r2SCAN on PBEsol geometries gives disorder due to antisite defects in IrSi (iridium silicide) in Pnma, No. 62 (degree of long-range order η = 0.50, 1 for perfect order, 0 for a random alloy) (remark: the lattice partly rebuilt itself on relaxing; a cell changed shape, which a film might not allow; not fully relaxed) a N(EF) of 0.33 states/(eV atom) and an excess energy per atom over the defect-free crystal of 0.340 eV per atom.
r²SCAN predicts that a free-standing 2.9 nm thick (100) film of CuAl2 in I4/mcm (29 atomic layers, both faces Al-terminated and cut 1.09 Å above the next Al layer) has a N(EF) of 0.349 states/(eV atom).
RPBE on rescaled r2SCAN geometries gives a freestanding 1.12 nm thick membrane with (10-10) surface orientation, made of Pd2Si (palladium silicide) in P-62m, No. 189 (slab of 14 atomic layers cleaved to leave Pd 0.34 Å above the underlying Si plane on each face) a N(EF) of 0.273 states/(eV atom).
RPBE on rescaled r2SCAN geometries gives a freestanding 1.7 nm thick membrane with (001) surface orientation, made of TiSi2 (titanium silicide) in Fddd, No. 70 (8-atomic-layer slab with an ordered overlayer of 5.1 O atoms per nm² adsorbed on its upper surface, axes chosen so that a < b < c) a Fermi-level DOS normalized per conductor atom of 0.466 states/(eV atom).
RPBE on rescaled r2SCAN geometries predicts that a freestanding 1.17 nm thick membrane with (010) surface orientation, made of NiSi (nickel silicide) in Pnma, No. 62 (thickness: 7 atomic layers, adsorbate: F (ordered, top side only), coverage: 3.5 atoms/nm²) has a Fermi-level DOS normalized per conductor atom of 0.339 states/(eV atom).
PBEsol on rescaled r2SCAN geometries predicts that a free-standing 0.73 nm thick (110) film of Au in Fm-3m (5 atomic layers) has a N(EF) of 0.295 states/(eV atom).
RPBE on rescaled r2SCAN geometries gives a freestanding 0.22 nm thick membrane with (111) surface orientation, made of Rh in Fm-3m, No. 225 (1 monolayer) a N(EF) of 2.30 states/(eV atom).
PBEsol + non-self-consistent spin-orbit coupling on rescaled r2SCAN geometries predicts that a freestanding 0.67 nm thick membrane with (111) surface orientation, made of Nb in Im-3m, No. 229 (7-atomic-layer-thick film) (remark: functionals differ widely on its moments) has a N(EF) of 1.07 states/(eV atom).
LDA on PBEsol geometries gives antisite disorder in Mo3Al in Pm-3n (long-range order parameter 0.50, where 1 is ordered and 0 random) a N(EF) of 0.65 states/(eV atom) and an excess energy per atom over the defect-free crystal of 0.186 eV per atom.
r2SCAN on PBEsol geometries gives randomly placed Ge atoms on Si sites in NiSi2 in Fm-3m (12.1 per 100 lattice sites, or 18% of the Si sites) a N(EF) of 0.29 states/(eV atom).
GGA-PBEsol predicts that O atoms dispersed at random in the lattice interstices of Ru2Al3 intermetallic in I4/mmm, No. 139 (3.0 defects per 100 lattice sites) has a N(EF) of 0.27 states/(eV atom).
RPBE on rescaled r2SCAN geometries gives a free-standing 1.81 nm thick (110) film of MoSi2 in I4/mmm (8 atomic layers) a N(EF) of 0.361 states/(eV atom).